Calculated properties

Calculations on a surface Ti atom (bonded to 4 O, and to 2 F of the adsorbate; 1.6 Å below the adsorbate-free surface's top heavy atom) beside reacted NF3 (split into NO (with O from the slab, with no bond to the surface) and 3 × F (on Ti)) on hydroxylated anatase TiO$_2$ (001) facet with 4.7 singly coordinated OH groups per nm² (0.78 nm⁻² coverage) with PBEsol ΔSCF on r2SCAN+rVV10 geometries (remark: its lab check passed, but had no case like this; the real surface's full reconstruction is left out; its calibration, in a metal, may not carry over; other products may be lower; less sure for a transition metal in a compound) yield a binding energy E$_b$ of the titanium 2p3/2 level with respect to the vacuum level of the surface without adsorbates (calibrated to one measured line) of 463.20 eV.
Calculations on the reaction As-As + HCl → As-Cl + H-As of one molecule with one As-As bond in As$_2$Se$_3$ (amorphous) (at one 2.52 Å bond picked as typical, with the attacked As bonded to 2 Se and 1 As, and the leaving As to 2 Se and 1 As at angles of 93° and 106° to the bond, in the product) with r2SCAN+rVV10 (remark: a learned potential made the glass) yield a Bader charge on As at the site of attack of 0.69 e, a partial charge (Bader) on the leaving As of 0.65 e, an atoms-in-molecules (AIM) net charge of the molecule's chlorine of -0.53 e and a QTAIM charge of the transferred H atom of -0.22 e.
With HSE, we obtain for N on O's site in bixbyite In2O3 [Ia-3] (net spin 0 μB at charge +5 and 1 μB at charge +4) (remark: it has rearranged away from the named sites; an unsure charge correction; the same atoms are lower as another defect; the host itself traps this carrier about as well) a (5+/4+) level relative to the valence band maximum of 0.18 eV and a (5+/4+) level's depth below the conduction band minimum of 2.42 eV.
Calculations on an iridium atom occupying an indium lattice site (Ir$_{In}$) in In$_3$AlAs$_4$ [P$\bar{4}$3m] (atomically ordered alloy) with r2SCAN+rVV10 with HSE06 band edges (remark: such peaks were too low in GaN) yield a vertical emission energy for radiative hole capture by the 0 state of 0.37 eV.
With HSE, we obtain for As_Ga near the interface of Al$_2$O$_3$-capped, cation-terminated In$_{0.5}$Ga$_{0.5}$As(001) (distance into In$_{0.5}$Ga$_{0.5}$As from interface 1 of 6.5 Å, interface 1 being the upper (001) face of In$_{0.5}$Ga$_{0.5}$As with cation termination, against Al$_2$O$_3$, neighbours 4 As) (remark: one site in one model) a net spin magnetic moment in charge state +1 of 1 Bohr magnetons, a shortest bond length of the As atom, to As, charge state +1 of 2.499 angstrom, a partial charge of the arsenic atom from intrinsic atomic orbitals, charge state +1 of 0.25 e and a highest Hirshfeld atomic spin density, on As, q = +1 of 0.21 Bohr magnetons.
Calculations on Mg on Al's site next to Zn on Al's site in wurtzite AlN [P63mc] (charge +1, spin 3/2, about C1 symmetry, nucleus: Al with 4 N at 1.87 to 1.91 Å, 1.91 Å from the atom with the most spin, mean of 2 alike) with HSE (remark: the ground state is unsure) yield an e²qQ/h of ²⁷Al of 5.48 MHz, a quadrupolar asymmetry parameter η$_Q$ of 0.49, an integrated spin magnetization in the atom's Voronoi volume of -0.004 electrons, a site-projected net spin of s character (PAW sphere) of -0.003 electrons, an integrated p spin density inside the atomic PAW sphere of -0.005 electrons and a d contribution to the site's PAW-sphere spin magnetisation of 0.004 electrons.
Calculations on a Pca2_1 Hf$_{0.5}$Zr$_{0.5}$O$_2$(001) ferroelectric capacitor with Nb(001) electrodes under short-circuit boundary conditions (sharp-interface monodomain model, 8 cation planes, ordered alloy supercell, Nb (bcc, Im-3m) strained to the film's in-plane cell, cubic fluorite reference for P) with PBEsol on r2SCAN+rVV10 geometries (remark: the same calculation in r2SCAN+rVV10 missed its lab check; includes any change in the interface's bonding) yield a change in electron Schottky barrier height on polarization reversal (P away from minus toward the electrode) of 0.26 eV.
Calculations on an O atom (bonded to 3 In; 2.94 Å from the defect) at an O vacancy holding one H (charge +1; as H on metal; the missing O was bonded to 2 In, 1 Ga and 1 Zn; nearest metals Ga at 1.8 Å, Zn at 2.1 Å, In at 2.2 Å, In at 2.5 Å and In at 3.4 Å) in In-Ga-Zn oxide (amorphous, 3:2:1 metal atomic ratio) with LAK on r2SCAN geometries (remark: such values missed their lab check; a learned potential made the glass) yield a C_Q(¹⁷O) of 4.10 MHz.
With rev-vdW-DF2//r2SCAN+rVV10, we obtain for the etch step (*As)2(*AsH)GaF → the surface without it + GaF(g) (GaF leaving; once the site has reacted with 1 HF) on bare GaAs(110) (1.35 nm² cell) (remark: not checked against measurements) a ΔE for the reaction giving separated products of 1.99 eV and a desorption energy E$_{des}$ of the volatile product of 0.78 eV.
With BEEF-vdW on rev-vdW-DF2 geometries, we obtain for an ordered monolayer of the phosphonic acid C18H39O3P (R-PO(OH)2 → RPO3H* + H*, R = octadecyl, H* on a surface anion) on bare (1$\bar{1}$02)-oriented α-Al$_2$O$_3$ substrate (remark: this kind of calculation missed its lab check; at one density or more, protons moved, so the layer isn't quite the equation's product) a surface coverage giving the lowest energy per molecule, out of 2.74 and 4.11 of 2.74 molecules/nm².
With GGA-PBEsol, we obtain for ruthenium at the coincidence-lattice interface of rhodium (111) with the nitrogen-terminated (111) face of TiN (interfacial solute density of one atom per 1.00 nm², 16:13 surface cells in coincidence at 13.9°, TiN side strained by -0.4% and -0.4%) (remark: the same calculation in r2SCAN missed its lab check; an idealized interface, with no sites tried inside the TiN) a Rice-Wang strengthening energy per solute atom (positive = strengthening, negative = embrittling), solute remaining on the TiN surface of 0.53 eV.
Calculations on the gas-phase reaction CH2CCHNH2 → CH2CCNH + H2 with ωB97M(2)//PBE0-D3(BJ) (remark: not checked against measurements) yield a molar enthalpy of reaction at 298 K of 141.6 kJ mol⁻¹.
Calculations on the reaction Si-O + CH3OH → Si-OCH3 + H-O of one molecule with one Si-O bond in p-OSG (SiCOH) with 2 CH3 per 3 Si (cell composition Si$_{27}$C$_{18}$O$_{45}$H$_{54}$) (3-bond average, typical sites) with r2SCAN on r2SCAN+rVV10 geometries (remark: the same calculation in r2SCAN+rVV10 missed its lab check on reaction energies; the glass is a bond-switching model) yield an E(product) − E(empty glass) − E(free molecule) of 0.31 eV.
With r²SCAN, we obtain for an O atom (bonded to 2 In and 2 Ga; to 1 In and 2 Ga without the defect; 2.80 Å from the defect) at an O vacancy holding one H (charge +1; as H on metal; the missing O was bonded to 1 In and 2 Ga; nearest metals Ga at 2.1 Å, In at 2.5 Å, Ga at 2.6 Å, Ga at 3.2 Å and Ga at 3.4 Å) in In-Ga-Zn oxide (amorphous, 1:4:1 metal atomic ratio) (remark: not checked against measurements; a learned potential made the glass; without the cell's charged background, about 0.2 eV higher per unit of positive charge; with the core hole its sign may differ) an initial-state ΔBE(O 1s) vs. the O mean in the defect-free film of -0.19 eV and an initial-state ΔBE(O 1s) vs. the same atom without the defect of 0.12 eV.
Calculations on an O atom (bonded to 1 In and 3 Ga at 1.97 to 2.28 Å) in amorphous In-Ga oxide (In:Ga = 1:1) (defect-free, quenched sample 6) with LAK on r2SCAN geometries (remark: such values missed their lab check; a learned potential made the glass) yield a C_Q(¹⁷O) of 3.53 MHz.
With rev-vdW-DF2 with HSE06 band edges, we obtain for a manganese atom occupying an aluminum lattice site (Mn$_{Al}$) in Al$_7$BN$_8$ [Cm] (ordered alloy, 4b site with 4 N nearest neighbors at an average distance of 1.90 Å, chemical potentials set to those of the pure elements) (remark: not checked against measurements) a formation energy with the Fermi level at midgap of 3.29 eV and a most stable charge state with the Fermi level at midgap of 0.00 e.